Computed values

PBEsol on r²SCAN geometries predicts that an Na atom occupying an Ti site in amorphous Ti35Al15N50 (averaged over sites) (remark: not checked against measurements; a learned potential made the glass; only 1 site gave a value; sites were chosen for an easy hop of the host's atom) has a barrier to hop into a neighbouring Ti vacancy of 0.20 eV. PBEsol on r²SCAN geometries predicts that an Au atom occupying an Ti site in amorphous TiB2 (averaged over sites) (remark: not checked against measurements; a learned potential made the glass; other atoms move most in some hops; some hops don't start from their lowest state; some hops end in hardly any well; sites were chosen for an easy hop of the host's atom) has a barrier to hop into a neighbouring Ti vacancy of 0.80 eV.